At the r²SCAN level, a boron-for-carbon substitution (next to 6 Nb) in TiNb3Al2C2 (P3m1) (1/8 substitution) shows a ΔE_sub of 0.5 eV. According to HSE06, the (11-20) surface of Al5P3As2 (R3m) (d_slab = 5.9 Å) has a conduction band minimum below the vacuum level of 4.9 eV. At the HSE06 level, a two-dimensional crystal of HfSnS4 (C2/m) (layer number N = 1) shows a conduction band minimum below the vacuum level of 6.1 eV. According to GGA-PBE, the (110) surface of Sc2InN3 (I4/mmm) (d_slab = 9.2 Å) has a surface energy σ of 1.0 J/m2. At the RPBE level, the (11-20) surface of layered hexagonal AlN (d_slab = 6.6 Å) shows a conduction band minimum below the vacuum level of 2.6 eV. Measurements on AlN (phase not stated) find an electron affinity of 1.9 eV (clean surface, approximate). According to GGA-PBEsol, CsAuO (I4/mmm) has a Hill-averaged shear modulus GH of 9.88 GPa, a Young's modulus (Voigt–Reuss–Hill average) of 26.33 GPa, a c11 of 45.54 GPa, a c12 of 19.21 GPa, a c13 of 14.20 GPa and a c33 of 49.61 GPa. According to GGA-PBE, the (10-10) surface of HfZrC2 (R-3m) (d_slab = 4.7 Å) has a D(E) averaged from about 0.2 eV below to about 0.2 eV above EF of 0.856 states/eV per atom. According to PBE+rVV10L, the (100) surface of C54 TiGe2 (d_slab = 3.7 Å) has a vacuum work function of 4.1 eV. At the MS2 level, the (110) surface of MgO (d_slab = 15.0 Å) (remark: doubtful: it includes the strain energy of another functional's geometry) shows a surface energy σ of 2.4 J/m2. Experiment gives MgO (Fm-3m) a surface energy of 1.2 J/m² (298 K). At the rev-vdW-DF2 level, In substituting for Mo (next to 6 Te) in Mo2STe3 (P-3m1) (1 in 12) (remark: doubtful) shows a M_tot per cell of 0.358 μB and a maximum site-projected spin moment of 0.076 μB. At the r²SCAN level, the (110) surface of W (d_slab = 17.9 Å) shows a calculated band gap Eg of 0.0 eV. In experiments on bulk W (Im-3m), the band gap is 0 eV (a metal, no gap). At the GGA-PBEsol level, M'-LuTaO4 (P2/c) shows an enthalpy of formation of -3.3 eV atom⁻¹. According to GGA-PBE, Ti2CrN3 (I4/mmm) has a D(E) averaged from about 0.2 eV below to about 0.2 eV above EF of 0.372 states/eV per atom, a spin polarization near the Fermi level of -11.63 % and a maximum site-projected spin moment of 1.963 μB. According to GGA-PBE, a tantalum-for-tungsten substitution in tetragonal WSi2 (1-in-9 doping, with -0.5% equibiaxial strain parallel to (001)) has a D(E) averaged from about 0.4 eV below to about 0.4 eV above EF of 0.174 states/eV per atom. According to PBE0@PBE, the (100) surface of AgLiS (Cmcm) (d_slab = 6.8 Å) has a calculated minimum direct band gap of 3.886 eV. According to r²SCAN, BaSrCeSnO6 (Pmmm) has a mean atomic volume of 16 Å³/atom.